Ca3TiOS4 (P4/mmm) | DFT (r2SCAN) | net moment: 0.00 μB per atom
MgCoTe3 (P21/m) | r2SCAN+rVV10 | volume: 24.5 Å³ per atom
ZrTi2Nb (F-43m) | DFT (r2SCAN) | volume: 19.1 Å³ per atom
CsFeO2 (P212121), transition: Néel | HSE06 fit to orders, Monte Carlo | Néel temperature by the fit to orders in HSE06: 840 K
B9C3F15 (R-3) | rev-vdW-DF2 | volume: 12.8 Å³ per atom
Ca2La2O5 (Cmcm) | DFT (r2SCAN) | net moment: 0.00 μB per atom
Zr2Nb4Fe7 (R-3m) | DFT (r2SCAN) | density: 7.98 g/cm³ | energy above competing phases: 19 meV/atom | cohesive energy: 5.45 eV/atom | states at Fermi level: 0.60 per eV per atom
Fe2HfO5 (Cmcm) | DFT (r2SCAN) | shear modulus: 65 GPa | Young's modulus: 174 GPa
CaCd2Cl6 (P-31m) | DFT (r2SCAN) | electronic permittivity: 3.13 | lowest optical vibration at Γ: 47 cm⁻¹ | highest vibration at Γ, with the longitudinal shift: 280 cm⁻¹
ScPt2Ga (Fm-3m) | DFT (r2SCAN) | volume: 16.1 Å³ per atom
MgGa2SiP4 (I-42m) | DFT (r2SCAN) | volume: 20.6 Å³ per atom
Hf2VN4 (P63/mmc) | PET-OMat, harmonic, on a structure that the potential relaxed and DFT didn't | lowest optical phonon at Γ (negative if imaginary) by a learned potential: 50 cm⁻¹ | highest phonon at Γ without the LO shift by a learned potential: 704 cm⁻¹ | lowest phonon among the waves that double the cell (negative if imaginary) by a learned potential: 30 cm⁻¹ | most imaginary phonon (negative, or 0 if there is none) by a learned potential: 0 cm⁻¹ | top of the phonon spectrum by a learned potential: 704 cm⁻¹ | mean phonon frequency by a learned potential: 354 cm⁻¹
S4O12 (P-421c) | r2SCAN+D4 | net moment: 0.00 μB per atom
Fe3O3(PO4)·3H2O (P1) | r2SCAN+U+rVV10 | volume: 10.3 Å³ per atom
BiFeInTe4 (P-1) | r2SCAN+rVV10 | energy of formation: -0.24 eV per atom
HfNi4As4 (Pm) | r2SCAN+rVV10 | density: 9.12 g/cm³ | energy above competing phases: 44 meV/atom | cohesive energy: 4.77 eV/atom | states at Fermi level: 0.47 per eV per atom